Relaxed structures from a DFT study of interstitial H in amorphous In-Ti oxide (In:Ti = 5:1)

They can include metastable forms and reference structures, such as a clean host or a free molecule. Learned potentials proposed many of the starting structures, and made any amorphous part.

A periodic cell (HIn50O95Ti10, charge -1), relaxed in r2SCAN:
156
Lattice="12.7301 0 0 0 12.7301 0 0 0 12.7301" pbc="T T T"
In 0.939 2.334 0.053
In 1.756 5.432 0.088
O 0.759 9.164 0.168
O 3.943 3.838 0.345
In 2.704 8.541 0.497
O 4.909 8.919 0.535
O 12.636 6.145 0.681
O 8.538 11.206 0.743
O 5.678 11.418 0.774
Ti 7.129 12.408 0.807
O 12.707 0.708 0.892
O 10.324 4.113 1.022
In 6.681 7.953 1.092
O 6.13 1.639 1.194
O 8.34 6.554 1.214
In 12.076 8.03 1.156
In 4.029 1.985 1.319
In 4.801 5.4 1.527
O 2.925 6.552 1.498
O 0.962 3.747 1.574
O 10.342 0.354 1.816
In 8.44 4.513 1.792
In 10.322 10.898 1.941
O 3.402 0.123 2.023
In 4.074 10.897 2.022
In 11.893 4.808 2.115
O 2.616 9.549 2.35
O 6.389 4.242 2.351
O 10.684 8.91 2.376
O 7.827 9.134 2.379
O 7.521 0 2.676
Ti 12.178 0.362 2.692
O 8.682 2.503 2.74
O 5.846 7.009 2.827
O 12.386 11.319 2.822
In 9.053 7.562 3.01
O 3.02 2.658 3.241
O 10.799 6.278 3.178
O 0.633 7.943 3.166
Ti 9.241 0.88 3.443
In 6.701 2.189 3.364
O 0.794 1.165 3.613
In 2.468 6.601 3.607
O 5.296 10.353 3.583
In 7.324 10.791 3.645
O 4.21 5.238 3.684
In 1.097 9.952 3.726
In 0.958 3.247 3.809
O 11.492 3.543 3.837
O 8.31 5.535 3.844
In 2.839 0.62 3.937
O 9.407 11.263 3.883
O 0.926 5.29 4.052
Ti 6.396 5.47 4.115
O 10.959 0.835 4.233
O 5.098 1.368 4.42
In 11.856 7.54 4.544
In 5.295 8.428 4.474
O 2.245 11.442 4.693
In 4.237 3.438 4.797
In 10.139 4.921 4.822
O 3.244 8.15 4.794
O 6.305 3.815 4.909
O 8.293 1.191 4.978
O 9.716 8.009 5.078
O 7.241 9.245 5.129
O 12.277 9.541 5.277
In 10.215 10.114 5.449
O 6.057 6.647 5.463
In 11.274 2.117 5.897
H 2.298 6.159 5.853
O 3.079 0.916 6.01
O 11.557 6.067 5.982
O 6.591 11.723 5.991
O 0.48 3.029 6.065
In 5.064 0.337 6.331
O 10.007 3.66 6.423
In 0.758 5.316 6.421
O 3.146 3.753 6.462
Ti 2.244 11.647 6.58
Ti 6.804 9.947 6.747
In 8.255 0.3 6.828
O 5.111 9.148 6.824
O 8.911 10.999 6.849
In 2.939 7.898 6.864
O 8.362 5.883 6.953
O 1.837 9.946 7.028
Ti 9.38 7.579 7.082
O 1.031 0.061 7.271
O 10.563 8.974 7.329
O 10.28 0.988 7.399
In 1.99 2.143 7.407
In 6.359 6.301 7.534
O 0.914 7.358 7.535
O 3.853 11.708 7.535
O 4.191 6.283 7.586
O 7.79 8.407 7.667
In 12.639 9.226 7.65
O 6.303 1.228 7.763
O 5.688 4.255 7.892
Ti 3.588 4.614 8.152
In 9.519 4.668 8.219
O 1.633 4.765 8.355
O 11.898 11.03 8.389
O 10.218 6.703 8.5
O 6.45 10.526 8.642
Ti 6.284 2.821 8.744
In 9.898 11.124 8.734
O 3.634 2.705 8.836
In 4.304 10.057 8.76
O 8.078 3.13 8.938
O 3.086 8.363 8.963
O 8.384 12.703 9.014
In 12.722 0.061 9.111
O 0.759 1.997 9.108
In 9.712 1.664 9.407
O 10.79 3.55 9.451
O 6.604 6.736 9.682
In 1.44 7.157 9.656
O 12.609 8.662 9.828
In 7.258 8.832 9.816
In 0.182 3.837 9.876
O 3.91 5.078 10
O 9.243 9.634 9.976
In 6.611 12.194 9.969
O 10.921 0.11 10.198
O 12.677 5.867 10.394
In 11.018 7.181 10.392
O 4.544 11.634 10.435
O 5.749 2.616 10.542
O 5.092 8.914 10.532
In 4.616 6.871 10.713
O 0.965 11.733 10.685
In 3.682 3.192 10.941
O 9.599 5.688 10.894
O 6.91 10.579 11.337
O 1.688 3.855 11.443
In 12.47 10.102 11.375
In 2.775 12.242 11.453
O 9.28 1.924 11.578
O 2.589 7.079 11.559
O 11.942 2.571 11.669
In 10.189 3.856 11.717
In 7.732 6.128 11.678
O 7.082 0.376 11.809
O 7.757 8.221 11.878
Ti 5.189 10.202 11.917
In 9.179 9.802 12.04
In 7.138 2.388 12.095
O 10.876 8.459 12.072
O 2.896 1.45 12.164
In 10.916 0.619 12.307
O 7.905 4.191 12.435
O 5.703 6.325 12.509
O 3.326 10.608 12.528
O 10.978 11.15 12.489

A periodic cell (HIn50O95Ti10, charge -1), relaxed in HSE06:
156
Lattice="12.7301 0 0 0 12.7301 0 0 0 12.7301" pbc="T T T"
In 1.689 5.506 0.013
In 0.942 2.364 0.059
O 0.759 9.146 0.159
O 4.041 3.757 0.335
In 2.706 8.555 0.509
O 4.91 8.909 0.548
O 12.589 6.169 0.659
O 8.524 11.149 0.761
O 5.658 11.418 0.776
Ti 7.126 12.367 0.821
O 12.659 0.768 0.884
O 10.279 4.087 1.007
In 6.668 7.922 1.105
O 6.149 1.603 1.196
O 8.332 6.528 1.215
In 12.068 8.05 1.153
In 4.052 1.933 1.32
In 4.783 5.359 1.521
O 2.904 6.533 1.465
O 0.942 3.793 1.557
O 10.32 0.351 1.817
In 8.409 4.489 1.777
In 10.327 10.912 1.932
In 11.848 4.804 2.047
O 3.422 0.107 2.064
In 4.088 10.887 2.056
O 10.661 8.921 2.331
O 2.596 9.575 2.348
O 6.387 4.228 2.356
O 7.812 9.068 2.402
Ti 12.146 0.394 2.678
O 8.658 2.474 2.748
O 7.526 12.686 2.67
O 5.849 6.984 2.839
O 12.378 11.362 2.796
In 9.069 7.535 3.003
O 3.015 2.653 3.231
O 10.828 6.298 3.159
O 0.635 7.954 3.178
Ti 9.217 0.865 3.44
In 6.691 2.19 3.383
O 0.771 1.196 3.567
In 2.493 6.615 3.587
O 5.327 10.315 3.579
In 7.351 10.742 3.609
O 4.212 5.231 3.659
In 1.059 9.981 3.707
In 0.952 3.275 3.767
O 11.519 3.591 3.773
O 8.324 5.518 3.835
In 2.794 0.637 3.941
O 9.415 11.239 3.876
O 1.03 5.283 4.136
Ti 6.405 5.468 4.103
O 10.942 0.882 4.212
O 5.092 1.388 4.43
In 5.336 8.412 4.506
In 11.863 7.548 4.555
O 2.205 11.461 4.68
In 4.221 3.449 4.785
In 10.182 4.931 4.781
O 3.296 8.111 4.801
O 6.285 3.829 4.896
O 8.279 1.153 4.963
O 9.716 7.981 5.088
O 7.267 9.28 5.155
O 12.236 9.553 5.234
O 6.08 6.622 5.468
In 10.181 10.088 5.45
In 11.274 2.111 5.905
H 2.333 6.179 5.924
O 3.062 0.912 6.006
O 0.471 3.008 6.041
O 11.598 6.051 5.953
O 6.565 11.733 6.077
In 5.045 0.355 6.335
O 10.024 3.677 6.373
In 0.785 5.311 6.413
O 3.183 3.736 6.481
Ti 2.23 11.639 6.568
In 8.233 0.31 6.831
O 5.152 9.155 6.827
Ti 6.808 9.966 6.766
In 2.922 7.879 6.859
O 8.929 11.024 6.855
O 8.35 5.902 6.993
O 1.781 9.953 6.96
Ti 9.366 7.587 7.114
O 1.045 0.043 7.295
O 10.569 8.96 7.32
O 10.244 1.019 7.388
In 1.972 2.15 7.4
In 6.341 6.273 7.549
O 3.833 11.688 7.51
O 4.186 6.278 7.635
O 0.899 7.373 7.561
O 6.311 1.298 7.693
O 7.816 8.434 7.687
In 12.626 9.238 7.657
O 5.683 4.248 7.939
Ti 3.575 4.597 8.176
In 9.546 4.663 8.168
O 1.632 4.734 8.331
O 11.88 11.032 8.415
O 10.211 6.703 8.52
Ti 6.33 2.821 8.737
O 6.452 10.509 8.677
In 9.884 11.152 8.738
In 4.323 10.07 8.755
O 3.579 2.722 8.867
O 8.107 3.147 8.915
O 3.048 8.451 8.906
O 8.361 -0.001 9.019
In 0.009 0.05 9.122
O 0.719 2.004 9.075
In 9.723 1.683 9.392
O 10.798 3.579 9.433
O 6.611 6.739 9.696
In 1.457 7.232 9.656
O 12.605 8.679 9.84
In 7.249 8.82 9.836
In 0.202 3.839 9.88
O 3.915 5.072 10.022
O 9.187 9.71 9.994
In 6.644 12.149 10.025
O 10.933 0.148 10.185
O 0.017 5.883 10.409
In 11.06 7.153 10.401
O 4.55 11.629 10.442
O 5.773 2.556 10.515
O 5.062 8.891 10.546
In 4.651 6.838 10.746
O 0.968 11.735 10.702
In 3.708 3.185 10.957
O 9.643 5.709 10.968
In 12.467 10.109 11.387
O 6.871 10.547 11.377
O 1.716 3.868 11.463
O 2.602 7.117 11.541
In 2.783 12.232 11.453
O 9.297 1.93 11.56
O 11.963 2.626 11.657
In 10.184 3.85 11.702
In 7.764 6.128 11.709
O 7.144 0.348 11.842
O 7.761 8.21 11.889
Ti 5.163 10.174 11.925
O 10.886 8.471 12.048
In 9.188 9.781 12.049
In 7.132 2.362 12.096
O 2.874 1.43 12.177
In 10.919 0.632 12.286
O 7.878 4.172 12.415
O 5.711 6.308 12.534
O 3.325 10.6 12.526
O 10.976 11.168 12.479

A periodic cell (HIn50O95Ti10, charge -1), relaxed in r2SCAN:
156
Lattice="12.7301 0 0 0 12.7301 0 0 0 12.7301" pbc="T T T"
In 0.83 2.38 0.011
O 0.864 9.195 0.037
In 1.833 5.359 0.194
O 3.673 4.041 0.339
O 4.846 8.771 0.308
H 9.218 6.575 0.438
Ti 7.191 12.05 0.425
In 2.744 8.533 0.546
O 8.718 11.08 0.52
O 12.673 6.129 0.659
O 12.689 0.718 0.817
In 6.686 7.976 0.93
O 5.785 11.086 0.915
O 10.079 4.107 1.114
O 8.533 6.601 1.14
In 12.239 8.058 1.104
In 3.807 2.169 1.373
O 5.881 2.246 1.409
In 4.98 5.326 1.441
O 3.009 6.566 1.541
O 0.9 3.765 1.611
O 10.344 0.362 1.696
In 8.101 4.461 1.768
In 10.477 10.919 1.784
In 11.742 4.824 2
O 10.664 8.908 2.068
In 4.028 11.017 2.089
O 3.497 0.258 2.17
O 7.85 9.096 2.225
O 7.477 12.699 2.254
O 2.653 9.557 2.4
Ti 12.214 0.43 2.628
O 8.566 2.475 2.715
O 12.424 11.376 2.744
O 5.89 7.217 2.799
In 9.156 7.644 2.996
O 0.638 7.929 3.143
O 10.885 6.351 3.214
Ti 9.273 0.869 3.251
O 3.028 2.769 3.346
In 7.35 10.798 3.349
In 6.62 1.844 3.414
O 0.843 1.226 3.463
O 8.248 5.639 3.648
In 2.493 6.664 3.569
O 5.295 10.516 3.64
O 4.294 5.353 3.731
In 1.063 9.983 3.695
O 9.426 11.284 3.669
In 0.972 3.363 3.828
O 11.582 3.707 3.8
Ti 6.3 5.699 3.971
In 2.829 0.707 4.072
O 10.931 0.964 4.112
O 6.337 3.819 4.329
O 1.175 5.357 4.538
In 5.306 8.592 4.527
O 5.024 1.376 4.708
In 9.984 4.905 4.673
In 11.994 7.505 4.726
O 2.197 11.468 4.703
O 8.134 0.892 4.751
In 4.321 3.534 4.843
O 3.287 8.087 4.833
O 9.724 8.103 4.99
O 7.312 9.494 5.042
O 12.229 9.649 5.141
In 10.193 10.135 5.297
O 6.221 6.758 5.387
In 11.33 2.134 5.93
O 0.587 2.755 5.877
O 9.734 3.437 6.096
O 11.113 6.087 6.06
O 2.946 0.834 6.177
O 6.611 11.849 6.324
O 3.095 3.817 6.435
O 0.746 7.419 6.516
In 4.948 0.281 6.579
In 0.431 5.258 6.568
Ti 2.098 11.607 6.589
In 8.403 0.262 6.691
O 5.167 9.244 6.716
Ti 6.871 9.986 6.736
O 8.474 5.8 6.833
In 2.859 7.849 6.837
O 9.084 11.004 6.81
Ti 9.48 7.507 7.022
O 1.794 9.872 7.058
O 0.74 12.587 7.221
O 4.356 6.369 7.325
O 10.655 8.894 7.258
O 10.277 0.999 7.392
In 1.949 2.195 7.425
In 6.51 6.222 7.434
O 7.842 8.383 7.547
O 3.691 11.613 7.602
In 12.662 9.133 7.657
O 12.033 4.072 7.814
O 5.653 4.233 7.771
In 9.972 4.621 7.857
Ti 3.668 4.783 8.004
O 1.891 5.482 8.124
O 5.74 1.039 8.36
O 10.069 6.671 8.61
In 4.269 9.963 8.717
O 6.435 10.466 8.657
O 3.526 2.885 8.809
In 9.915 11.184 8.76
Ti 5.989 2.813 8.893
O 3.051 8.227 8.91
O 11.938 10.743 8.94
O 8.3 12.651 8.907
O 7.746 2.848 8.957
In 12.708 0.007 9.152
O 0.819 1.916 9.175
In 9.435 1.646 9.456
O 6.615 6.728 9.56
O 10.29 3.563 9.681
O 0.101 8.34 9.655
In 7.285 8.835 9.73
In 12.541 3.653 9.842
In 1.594 6.825 9.774
In 6.429 12.267 9.809
O 3.835 5.232 9.905
O 9.198 9.668 9.914
O 10.839 0.191 10.101
O 12.661 5.673 10.341
In 11.113 7.02 10.362
O 4.426 11.524 10.413
O 5.143 8.941 10.451
O 5.553 2.918 10.72
In 4.611 6.944 10.723
O 1.04 11.746 10.681
In 3.486 3.336 10.893
In 12.564 10.013 11.107
In 7.652 6.044 11.298
O 1.516 3.865 11.393
O 9.701 5.862 11.4
O 6.857 10.759 11.428
In 2.783 12.317 11.498
O 2.624 7.015 11.641
O 9.069 1.746 11.715
O 11.776 2.558 11.676
O 6.568 0.436 11.79
In 9.951 3.775 11.813
O 7.802 8.183 11.774
O 11.104 8.437 11.897
Ti 5.129 10.245 11.893
In 9.386 9.617 11.955
In 10.861 0.55 12.236
O 2.837 1.531 12.213
In 6.923 2.381 12.225
O 7.8 4.197 12.319
O 11.126 11.114 12.35
O 5.805 6.32 12.385
O 3.392 10.77 12.687

A periodic cell (HIn50O95Ti10, charge -1), relaxed in HSE06:
156
Lattice="12.7301 0 0 0 12.7301 0 0 0 12.7301" pbc="T T T"
In 0.81 2.399 0.018
O 0.865 9.177 0.045
In 1.846 5.366 0.223
O 4.854 8.784 0.326
O 3.67 4.03 0.382
Ti 7.195 12.009 0.413
H 9.227 6.568 0.455
O 8.694 11.013 0.519
In 2.749 8.538 0.567
O 12.683 6.136 0.658
O 12.625 0.757 0.788
In 6.676 7.964 0.947
O 5.737 11.139 0.888
O 10.055 4.127 1.083
O 8.534 6.592 1.139
In 12.251 8.053 1.117
In 3.792 2.139 1.391
O 5.858 2.191 1.413
In 5.013 5.28 1.456
O 0.883 3.778 1.608
O 3.01 6.574 1.556
O 10.308 0.341 1.667
In 8.081 4.461 1.748
In 10.46 10.912 1.769
In 11.72 4.831 1.962
O 10.647 8.9 2.015
In 4.029 11.016 2.106
O 3.488 0.245 2.219
O 7.839 9.058 2.247
O 7.489 12.655 2.24
O 2.634 9.582 2.404
Ti 12.173 0.441 2.593
O 8.53 2.436 2.669
O 12.407 11.401 2.684
O 5.913 7.186 2.822
In 9.165 7.631 2.992
O 0.649 7.929 3.149
Ti 9.22 0.844 3.197
O 10.903 6.37 3.196
In 7.353 10.767 3.34
O 0.81 1.228 3.403
In 6.598 1.857 3.432
O 3.002 2.752 3.36
O 8.268 5.614 3.65
In 2.507 6.661 3.577
O 5.313 10.441 3.606
O 4.316 5.332 3.712
In 1.026 10.014 3.656
O 9.418 11.26 3.654
In 0.945 3.359 3.82
O 11.579 3.725 3.752
Ti 6.321 5.679 3.98
In 2.769 0.71 4.091
O 10.893 0.966 4.051
O 6.322 3.811 4.356
In 10.024 4.926 4.647
O 1.234 5.324 4.555
In 5.34 8.559 4.562
O 8.126 0.884 4.724
O 5.013 1.385 4.732
In 11.982 7.549 4.721
O 2.148 11.477 4.706
In 4.295 3.534 4.836
O 3.341 8.013 4.875
O 9.71 8.095 4.99
O 12.181 9.674 5.035
O 7.326 9.521 5.067
In 10.17 10.129 5.288
O 6.259 6.714 5.4
O 0.554 2.678 5.842
In 11.298 2.096 5.859
O 11.143 6.088 6.032
O 9.808 3.492 6.095
O 2.925 0.833 6.191
O 6.6 11.86 6.361
O 3.114 3.826 6.461
O 0.725 7.467 6.474
In 4.926 0.28 6.593
In 0.474 5.332 6.555
Ti 2.078 11.588 6.59
In 8.398 0.244 6.662
O 5.218 9.251 6.717
Ti 6.885 9.998 6.752
O 9.105 11.014 6.814
O 8.51 5.834 6.9
In 2.842 7.793 6.857
Ti 9.484 7.542 7.04
O 1.748 9.872 7.033
O 10.69 8.909 7.209
O 0.732 12.54 7.246
O 10.231 1.03 7.343
In 1.923 2.218 7.408
O 4.419 6.37 7.362
In 6.539 6.184 7.462
O 7.883 8.421 7.566
O 3.679 11.579 7.574
In 12.663 9.132 7.708
O 5.657 4.221 7.846
O 12.154 4.153 7.833
In 10.102 4.69 7.82
Ti 3.699 4.798 8.023
O 1.976 5.643 8.06
O 5.677 1.027 8.392
O 10.16 6.727 8.59
In 4.28 9.964 8.713
O 6.423 10.46 8.677
O 3.477 2.936 8.83
In 9.908 11.198 8.772
O 3.037 8.276 8.88
O 8.298 12.657 8.893
Ti 5.941 2.78 8.952
O 11.916 10.735 8.98
O 0.803 1.915 9.147
O 7.667 2.781 9.088
In 12.723 12.724 9.166
In 9.432 1.66 9.422
O 10.301 3.568 9.614
O 6.64 6.739 9.582
O 0.134 8.347 9.679
In 12.554 3.653 9.849
In 1.633 6.851 9.795
In 7.271 8.844 9.756
In 6.439 12.264 9.811
O 3.832 5.252 9.925
O 9.158 9.71 9.928
O 10.846 0.22 10.067
O 12.711 5.677 10.327
In 11.157 6.998 10.376
O 4.425 11.534 10.433
O 5.122 8.932 10.465
O 1.04 11.747 10.698
O 5.486 2.857 10.771
In 4.636 6.936 10.762
In 3.465 3.354 10.918
In 12.566 10.016 11.129
In 7.669 6.056 11.315
O 1.525 3.877 11.426
O 9.71 5.846 11.36
O 6.82 10.749 11.443
In 2.779 12.311 11.514
O 11.785 2.603 11.649
O 9.109 1.764 11.691
O 2.647 7.023 11.658
O 6.681 0.427 11.782
In 9.941 3.772 11.778
O 7.804 8.181 11.788
O 11.117 8.43 11.88
In 9.404 9.589 11.949
Ti 5.106 10.245 11.898
In 10.848 0.557 12.204
O 2.801 1.515 12.248
In 6.914 2.376 12.233
O 7.794 4.184 12.28
O 11.106 11.12 12.328
O 5.818 6.317 12.409
O 3.376 10.758 12.687

A periodic cell (In50O95Ti10), relaxed in r2SCAN:
155
Lattice="12.7301 0 0 0 12.7301 0 0 0 12.7301" pbc="T T T"
In 0.86 2.365 0.043
O 0.838 9.237 0.03
O 3.4 10.724 -0.001
In 1.728 5.405 0.057
O 3.618 4.046 0.334
O 4.881 8.75 0.448
In 2.722 8.586 0.537
Ti 7.186 12.011 0.485
O 12.643 6.184 0.644
O 8.62 10.893 0.74
O 12.7 0.708 0.837
In 6.735 7.875 0.946
O 10.384 3.93 1.045
O 5.767 11.107 1.018
O 8.527 6.564 1.1
In 12.196 8.105 1.083
In 3.817 2.175 1.4
In 4.628 5.466 1.406
O 5.86 2.572 1.539
O 0.959 3.791 1.6
O 2.832 6.62 1.555
O 10.318 0.383 1.69
In 8.564 4.545 1.776
In 10.476 10.95 1.827
In 11.864 4.871 2.042
O 10.547 8.911 1.97
O 3.571 0.262 2.208
In 4.003 10.99 2.163
O 7.446 0.042 2.289
O 6.156 6.405 2.392
O 2.619 9.537 2.447
Ti 12.215 0.447 2.637
O 7.522 8.874 2.557
O 8.565 2.541 2.707
O 12.411 11.388 2.738
In 9.137 7.572 2.914
Ti 9.256 0.909 3.239
O 10.871 6.321 3.214
O 0.568 7.978 3.151
In 7.322 10.799 3.341
O 3.011 2.754 3.354
O 0.858 1.202 3.481
In 6.618 1.894 3.474
In 2.424 6.743 3.611
O 4.26 5.358 3.657
O 8.291 5.472 3.687
In 1.024 10.024 3.734
O 5.27 10.539 3.734
O 9.378 11.309 3.68
In 0.976 3.342 3.849
O 11.602 3.695 3.796
Ti 6.366 5.639 4.035
In 2.861 0.699 4.107
O 10.921 0.964 4.102
O 6.301 3.821 4.449
O 1.177 5.348 4.527
In 10.046 4.867 4.73
In 11.902 7.591 4.712
O 2.228 11.467 4.722
O 8.161 0.962 4.772
O 5.01 1.411 4.765
In 4.261 3.57 4.829
In 5.3 8.758 4.819
O 3.327 8.06 4.919
O 9.695 8.108 4.931
O 12.152 9.738 5.131
O 7.345 9.664 5.166
O 6.264 6.891 5.291
In 10.086 10.145 5.321
In 11.36 2.039 5.934
O 0.575 2.741 5.89
O 11.084 6.136 6.065
O 2.924 0.859 6.217
O 9.841 3.417 6.177
O 0.682 7.515 6.393
O 3.097 3.895 6.455
In 0.456 5.375 6.547
O 6.597 11.965 6.463
Ti 2.103 11.604 6.621
In 8.402 0.32 6.723
In 4.918 0.368 6.696
O 8.493 5.781 6.851
In 2.812 7.795 6.92
O 5.242 9.356 6.85
Ti 6.986 10.118 6.872
O 9.018 11.02 6.89
Ti 9.536 7.481 7.017
O 1.806 9.864 7.064
O 10.625 8.94 7.215
O 0.688 12.519 7.2
O 10.309 0.93 7.402
In 1.954 2.26 7.425
O 4.496 6.444 7.358
In 6.592 6.33 7.487
O 7.858 8.357 7.589
In 12.639 9.178 7.623
O 3.667 11.663 7.687
O 5.685 4.297 7.842
O 12.17 4.253 7.89
In 10.036 4.63 7.907
Ti 3.753 4.841 8.004
O 2.031 5.805 7.964
O 5.72 1.113 8.489
O 10.189 6.701 8.568
O 3.501 2.973 8.81
In 4.314 10.01 8.781
O 6.487 10.498 8.781
In 9.908 11.215 8.824
O 7.833 2.9 8.929
O 3.117 8.294 8.948
Ti 6.082 2.883 8.952
O 11.933 10.731 8.969
O 8.286 12.689 8.96
O 0.83 1.9 9.137
In 12.726 12.729 9.151
In 9.468 1.631 9.466
O 10.423 3.474 9.628
O 0.132 8.334 9.608
O 6.703 6.707 9.681
In 1.686 6.896 9.787
In 7.327 8.798 9.766
In 12.628 3.654 9.861
O 3.759 5.28 9.91
In 6.438 12.317 9.912
O 9.197 9.704 9.981
O 10.855 0.16 10.109
In 11.211 6.98 10.359
O 0.092 5.685 10.456
O 5.186 8.94 10.548
O 4.462 11.53 10.498
In 4.719 6.907 10.722
O 1.033 11.763 10.718
O 5.631 3.015 10.777
In 3.537 3.339 10.898
O 9.759 5.7 11.137
In 12.541 10.018 11.079
O 1.556 3.799 11.382
O 6.869 10.824 11.539
In 2.79 12.289 11.544
O 11.854 2.487 11.633
In 7.815 6.097 11.582
O 9.092 1.754 11.701
O 2.693 7.053 11.669
In 10.038 3.724 11.76
O 7.797 8.237 11.826
O 11.13 8.433 11.847
O 6.549 0.496 11.928
In 9.415 9.604 12.026
Ti 5.162 10.209 11.981
In 10.893 0.556 12.237
O 2.885 1.515 12.25
In 6.946 2.429 12.344
O 5.777 6.221 12.42
O 11.06 11.117 12.376
O 7.899 4.181 12.529
